[r2SCAN-D4//ωB97X-D3(BJ)] dissociative ionization of gaseous Sn(OAc)2 by electron impact to give Sn(OAc), rearranged OAc⁺ and 2 outgoing electrons (remark: not checked against measurements): 0 K thermochemical threshold energy = 11.92 eV
[CCSD(T)//ωB97X-D3(BJ)] reaction MoH2Cl2(g) + e⁻ → MoHCl2⁻(g) + H(g) (remark: not checked against measurements): 0 K thermochemical threshold energy = 0.01 eV
[CCSD(T)//ωB97X-D3(BJ)] gas-phase ion-pair formation e⁻ + GeMe3F → GeMe2F⁺ + CH3⁻ + e⁻ (remark: not checked against measurements): 0 K thermochemical threshold energy = 10.52 eV
[r2SCAN-D4//ωB97X-D3(BJ)] ionizing electron–BCl2(AsH3) collision in the gas phase that yields the BCl2 cation, a neutral AsH3 fragment and 2 free electrons (remark: not checked against measurements): 0 K thermochemical threshold energy = 7.94 eV
[ωB97M-V//ωB97X-D3(BJ)] gas-phase dissociative ionization e⁻ + Mo(CO)4(CNMe) → Mo(CO)3(CNMe)⁺ + CO + 2 e⁻, CNMe: methyl isocyanide (remark: not checked against measurements; far from the other functionals): 0 K thermochemical threshold energy = 8.39 eV
[ωB97M-V//ωB97X-D3(BJ)] the gas-phase dissociative electron attachment e⁻ + Se(OH)(OiPr) → Se(OiPr)⁻ + OH (remark: not checked against measurements): 0 K thermochemical threshold energy = 1.02 eV
[B2GP-PLYP-D3(BJ)//ωB97X-D3(BJ)] the gas-phase ion-pair formation e⁻ + SMe → CH3⁺ + S⁻ + e⁻, parent molecule: methanethiyl radical (remark: not checked against measurements): 0 K thermochemical threshold energy = 10.78 eV
[B2GP-PLYP-D3(BJ)//ωB97X-D3(BJ)] the gas-phase dissociative electron attachment e⁻ + BF(NH2)2 → B(NH2)2⁻ + F (remark: not checked against measurements): 0 K thermochemical threshold energy = 7.19 eV
[B2GP-PLYP-D3(BJ)//ωB97X-D3(BJ)] reaction AlF(OH)2(g) + e⁻ → AlF(OH)⁺(g) + OH⁻(g) + e⁻ (remark: not checked against measurements): 0 K thermochemical threshold energy = 11.63 eV
[r2SCAN-D4//ωB97X-D3(BJ)] electron-induced heterolytic cleavage AlH2(OH2) → AlH(OH2)⁺ + H⁻ in the gas phase (remark: not checked against measurements): 0 K thermochemical threshold energy = 8.45 eV
[r2SCAN-D4//ωB97X-D3(BJ)] gas-phase dissociative electron attachment e⁻ + EtCHO → CH3CH2CO⁻ + H, parent molecule: propanal (remark: not checked against measurements): 0 K thermochemical threshold energy = 3.37 eV
[r2SCAN-D4//ωB97X-D3(BJ)] gas-phase dissociative ionization e⁻ + MnMe(CO)2 → MnMe(CO)⁺ + CO + 2 e⁻ (remark: not checked against measurements): 0 K thermochemical threshold energy = 7.64 eV